Calculated properties

[DFT-PBEsol] Ca4Nb2Se9 (P63/m, no. 176) (remark: without LO-TO splitting): top zone-centre optical mode = 279 cm^-1
[DFT-PBEsol] Sc2CoIn (P4/mmm, no. 123), -0.5% (100) biaxial strain (remark: without LO-TO splitting): top zone-centre optical mode = 261 cm^-1
[DFT (r2SCAN)] CoPt2NiSi2 (R3m, no. 160), -0.75% (0001) biaxial strain (remark: without LO-TO splitting): top zone-centre optical mode = 402 cm^-1
[DFT-PBEsol] Mg2In2O5 (R3m, no. 160), [0001] axis strained uniaxially by -1.5% (remark: without LO-TO splitting): top zone-centre optical mode = 658 cm^-1
[MACE-MPA-0 (machine-learned potential)] AsInO3 (Pna21) (remark: without LO-TO splitting): top zone-centre optical mode = 605 cm^-1
[CHGNet 0.3.0 (machine-learned potential)] InGaPSb (Pmm2), +3% uniaxial strain along [100], other dimensions held (remark: doubtful: it relaxed to a cell whose proportions differ from the given one's by over 8%; without LO-TO splitting): top zone-centre optical mode = 230 cm^-1
[DFT (r2SCAN)] K2BiOF5 (I4mm, no. 107) (remark: without LO-TO splitting): top zone-centre optical mode = 686 cm^-1
[DFT-PBEsol] SrOs2O6 (P-31m, no. 162), +1.5% biaxial strain in (0001), no Poisson relaxation (remark: without LO-TO splitting): top zone-centre optical mode = 652 cm^-1